## monoclinic intermetallic SrCuIn (space group C2/m, #12)
HISS results
volume: 26.3 Å³ per atom

## Hf4SSe5Te2 (space group Pm)
MS-B86bl results
density of states within about 0.4 eV of the Fermi level: 0.318 states/eV per atom

## monoclinic Cu₂CdSnSSe₃ (space group Cm, #8), +3% uniaxial strain parallel to [010]
DFT-PBEsol results
volume: 23.3 Å³ per atom

## trigonal potassium strontium bismuth iodide KSrBiI₆ (space group P312, #149), constrained to the KCaBiI₆ lattice
DFT-r2SCAN results
mean electronic relative permittivity: 3.828
long-wavelength refractive index (mean over directions): 1.956
birefringence (extraordinary less ordinary index): -0.077

## monoclinic scandium indium gallium nitride Sc₂InGa₃N₆ (space group Pm, #6)
SevenNet-l3i5 (machine-learned potential) results
volume: 10.9 Å³ per atom

## trigonal strontium zinc oxide SrZnO₂ (space group P3₁21, #152)
DFT-r2SCAN results
mean electronic relative permittivity: 3.636
long-wavelength refractive index (mean over directions): 1.907
birefringence (extraordinary less ordinary index): 0.006

## tetragonal ordered KLiSe₀.₅Te₀.₅ (space group P4mm, #99)
MVS results
remark: doubtful
hole mass (harmonic mean over directions): 0.852 m_e

## cubic intermetallic Pt₇In (space group Fm-3m, #225)
PET-MAD-S 1.6 (machine-learned potential) results
remark: without LO-TO splitting
highest zone-center phonon frequency: 194 cm⁻¹

## monoclinic YLu₃Sb₂Te₂ (space group Cm, #8)
optB88-vdW results
remark: doubtful: it includes the strain energy of another functional's geometry
energy of mixing from Y2SbTe and Lu2SbTe in the R-3m structure: 0.506 meV/atom

## orthorhombic molybdenum phosphide MoP (space group Cmcm, #63), constrained to the CrP lattice
PBEsol+DMFT results
largest lasting moment of a d shell in the paramagnet: 0.053 μB
largest instantaneous moment of a d shell: 1.690 μB
mass enhancement of the quasiparticles: 1.071

## cubic gold niobium telluride Au₃NbTe₄ (space group P-43m, #215)
DFT-HSE06 results
calculated smallest direct gap: 1.781 eV

## tetragonal silver indium oxide Ag₂InO₄ (space group I4₁/a, #88)
DFT-PBEsol results
volume: 11.9 Å³ per atom

## tetragonal barium platinum arsenide BaPt₂As (space group I-42d, #122), -1% uniaxial strain parallel to [110]
DFT-PBEsol results
remark: doubtful
density of states within about 0.2 eV of the Fermi level: 0.324 states/eV per atom

## orthorhombic InGa₂NAs₂ (space group Imm2, #44)
mBEEF results
density of states within about 0.2 eV of the Fermi level: 0.044 states/eV per atom

## cubic intermetallic CoAl₂ (space group Fm-3m, #225)
DFT (LDA) results
volume: 14.3 Å³ per atom

## trigonal ordered CdSe₀.₅Te₀.₅ (space group P3m1, #156)
Stillinger-Weber (force field) results
volume: 30.7 Å³ per atom

## HgCd4Se5 (space group I-4)
PET-OMAD-S (machine-learned potential) results
bulk modulus: 51 GPa

## orthorhombic ordered Sn₀.₇₅Si₀.₂₅O₂ (space group Cmmm, #65)
r2SCAN+D3(BJ) results
calculated band gap: 2.19 eV

## rhombohedral titanium sulfide TiS₂ (space group R3m, #160), constrained to the TiSe₂ lattice
DFT (LDA) results
density of states within about 0.2 eV of the Fermi level: 0.926 states/eV per atom
mean Fermi velocity: 1.332 10⁵ m/s

## Ca6SeS5 (space group P-62m)
DFT-PBEsol results
hole mass (harmonic mean over directions): 0.460 m_e
shear modulus (Hill average): 37.51 GPa
Young's modulus (Hill average): 92.78 GPa
elastic constant C11: 103.5 GPa
elastic constant C12: 39.69 GPa

## orthorhombic intermetallic Co₄CuAgAl₂ (space group Cmmm, #65)
PBEsol+SOC results
remark: doubtful: it includes the strain energy of another functional's geometry
energy of mixing from Co2CuAl and Co2AgAl in the I4/mmm structure: 7.941 meV/atom

## MnRh2Al (space group Fm-3m)
DFT (LDA) results
net magnetic moment: 1.01 μB per atom

## rhombohedral silver gallium selenide AgGaSe₂ (space group R-3m, #166)
r2SCAN+D3(BJ) results
formation energy: -0.38 eV per atom
experiment: AgGaSe2 (I-42d): formation enthalpy = -239.4 kJ/mol, or -0.6203 eV/atom (298 K, EMF)

## monoclinic intermetallic CaIn₄Bi₂ (space group C2/m, #12)
PET-MAD-S 1.6 (machine-learned potential) results
volume: 28.7 Å³ per atom